When cubic Be3 Hf3 O12 Sc2 (space group Ia-3d) is calculated with DFT (r2SCAN), the density ρ is 7.14 g/cm³ and the cohesive energy E_c is 7.07 eV atom⁻¹. We ran DFT (r2SCAN) on orthorhombic magnesium orthosilicate (space group Pbam) and found that its density ρ is 3.80 g/cm³, its energy relative to the most stable decomposition products is 171 meV atom⁻¹ and its cohesive energy E_c is 5.69 eV atom⁻¹. Experiment gives Mg2SiO4 (forsterite, Pnma) a density of 3.214 g/cm³ (298 K).